## CeSi₃ [Pm3̄m]
r²SCAN results
formation enthalpy: -0.25 eV/atom

## Zn3Ga2Te2O12 [C2]
r²SCAN results
volume: 11.8 Å³/atom